DFT results

crystal, system, method, remark, reaction energy per added molecule (from 0 to 0.7 per nm²) [eV], reaction energy per added molecule (from 0.7 to 1.4 per nm²) [eV]
methyl-functionalized amorphous SiO2 (model of SiOCH) with 2.8 Si-CH3/nm² and 1.4 OH/nm², "inhibitor layer of (dimethylamino)dimethyl(3,3,3-trifluoropropyl)silane (bound by SiMe2(C2H4CF3)(NMe2) + H* → SiC5H10F3* + C2H7N), simulation cell cross-section 1.45 nm²", HSE06-D3(BJ)//r2SCAN+rVV10, r2SCAN+rVV10 missed its lab check on layers' densities and losses; another form might fill its gaps; one patch of a glass that a learned potential made; the slab may have a lower form, -1.27, 0.19